Simulation summary

VMoN2 [P63/mmc], neutral V vacancy, 32-atom cell, from the pure elements; r2SCAN meta-GGA (remark: doubtful: it includes the strain energy of another functional's geometry); formation energy E_f: 4.56 eV
TaScB4 [Pmmm, #47], neutral Va_Sc, 24-atom supercell, referenced to the pure elements; PET-MAD-S 1.6 (machine-learned potential); formation energy E_f: 3.69 eV
Tl8SeS4Te3 [Cmm2], neutral Se-on-S antisite (site 1 of 3), 32-atom cell, from the pure elements; GGA-PBEsol; formation energy E_f: -0.07 eV
Nb4CoP [P4/mcc], neutral Co vacancy, 24-atom cell, from the pure elements; GGA-PBE; formation energy E_f: 2.67 eV
ZrHfSi2O8 [I-4m2, #119], neutral Hf_Si (site 2 of 2), 36-atom supercell, referenced to the pure elements; MACE-MPA-0+D3(BJ) (machine-learned potential); formation energy E_f: 1.35 eV
Ti2AlN [Cmcm], neutral N vacancy, under -0.5% of biaxial strain in the (10-10) plane (on the ordered crystal's own axes), 32-atom cell, from the pure elements; PET-OMAD-S (machine-learned potential); formation energy E_f: 4.99 eV
Ag2NaLiO2 [C2/c, #15], neutral Va_Li, 24-atom supercell, referenced to the pure elements; PBE+D3 (remark: doubtful: it includes the strain energy of another functional's geometry); formation energy E_f: 4.08 eV
Al2GaInN4 [Pmm2, #25], neutral Va_Ga, 32-atom supercell, referenced to the pure elements; MACE-MPA-0+D3(BJ) (machine-learned potential); formation energy E_f: 7.52 eV
Al2Mg [P-3m1, #164], neutral Al_Mg, 27-atom supercell, Al-rich conditions; MACE-MPA-0 (machine-learned potential); formation energy E_f: 0.02 eV
In2GaAs3 [P3m1], neutral Ga-on-In antisite (site 2 of 2), 24-atom cell, from the pure elements; GGA-PBEsol; formation energy E_f: -0.21 eV
SiGe2N4 [P2_1/m, #11], neutral Va_Ge (site 2 of 2), 28-atom supercell, referenced to the pure elements; MACE-MPA-0 (machine-learned potential); formation energy E_f: 8.88 eV
Pt2Th [Fd-3m, #227], neutral Va_Pt, 24-atom supercell, Pt-rich conditions; GGA-PBEsol; formation energy E_f: 2.78 eV
Ti3NbO8 [Pmm2, #25], neutral Va_O (site 2 of 6), 24-atom supercell, referenced to the pure elements; LAK (remark: doubtful: it includes the strain energy of another functional's geometry); formation energy E_f: 5.82 eV
TaNbC2 [R-3m], neutral Ta-on-Nb antisite, 28-atom cell, from the pure elements; r2SCAN meta-GGA; formation energy E_f: -0.10 eV
AlInO3 [R3m, #160], neutral Al_i, 35-atom supercell, referenced to the pure elements; PET-OMat-S (machine-learned potential); formation energy E_f: 2.44 eV
ordered In0.75Al0.25P [P-4m2, #115], neutral O_i, 32-atom supercell, referenced to the pure elements; GGA-PBEsol (remark: doubtful); formation energy E_f: -2.24 eV
Mn2Na14O9 [P-3, #147], neutral Va_Na (site 1 of 3), 25-atom supercell, referenced to the pure elements; r2SCAN meta-GGA; formation energy E_f: 0.79 eV
Al3PAs2 [Imm2, #44], neutral Va_Al (next to 3 As and 1 P), 54-atom supercell, referenced to the pure elements; r2SCAN meta-GGA (remark: doubtful); formation energy E_f: 4.67 eV
W3NbSe8 [Pmm2, #25], neutral Va_Se (site 4 of 4), 24-atom supercell, referenced to the pure elements; DFT-LDA (remark: doubtful: it includes the strain energy of another functional's geometry); formation energy E_f: 2.87 eV
BiSb3Te6 [P1, #1], neutral Va_Te (site 2 of 6), 30-atom supercell, referenced to the pure elements; PBE+D3(BJ); formation energy E_f: 1.59 eV
TaWMoSi6 [Fmm2], neutral Si vacancy (next to 1 Mo, 5 Si, 3 Ta and 1 W), 27-atom cell, from the pure elements; rSCAN (remark: doubtful: it includes the strain energy of another functional's geometry); formation energy E_f: 2.84 eV
vacancy-ordered double perovskite HfCs2Cl6, neutral Va_Cs, 36-atom supercell, referenced to the pure elements; GGA-PBEsol; formation energy E_f: 5.63 eV
GeSi2 [C2/m], neutral Ge vacancy (next to 3 Ge and 1 Si), 72-atom cell, Ge-rich; LAK (remark: doubtful: it includes the strain energy of another functional's geometry); formation energy E_f: 3.04 eV
alpha-Si3N4 [P31c, #159], neutral Va_N (site 2 of 4), 28-atom supercell, Si-rich conditions; PET-OMat-S (machine-learned potential); formation energy E_f: 2.81 eV
Ge2SiC [P-4m2, #115], neutral C_Si, 32-atom supercell, referenced to the pure elements; WC (remark: doubtful: it includes the strain energy of another functional's geometry); formation energy E_f: 0.51 eV
ordered W0.5Mo0.5Te2 [P-6m2, #187], neutral Va_Te (next to 3 Mo), 24-atom supercell, referenced to the pure elements; rev-vdW-DF2; formation energy E_f: 2.89 eV
ordered HfS1.8Se0.2 [P3m1, #156], neutral Va_S (site 8 of 9), 45-atom supercell, referenced to the pure elements; PBE+D3(BJ); formation energy E_f: 4.13 eV
MoWTa2N4 [P-6m2, #187], neutral Va_Mo, 32-atom supercell, referenced to the pure elements; GGA-PBE; formation energy E_f: 1.68 eV
Ga3AlAs2Bi2 [P3m1, #156], neutral Ga_Al, 32-atom supercell, referenced to the pure elements; GGA-PBE; formation energy E_f: 0.14 eV
ZnMg5O6 [P31m, #157], neutral Va_Mg (site 1 of 2), 36-atom supercell, referenced to the pure elements; MACE-MPA-0+D3(BJ) (machine-learned potential); formation energy E_f: 7.31 eV
SnCdPt2 [P-6m2, #187], neutral Sn_i, 32-atom supercell, referenced to the pure elements; GGA-PBE; formation energy E_f: 0.26 eV
Ge3N4 [I-43d, #220], neutral Va_Ge, 28-atom supercell, Ge-rich conditions; DFT-LDA; formation energy E_f: 8.80 eV